{"compound": "Ce6Fe2Ga", "space_group": "C2/m", "system": "(010) surface", "method": "r²SCAN", "surface energy [J/m²]": 0.91}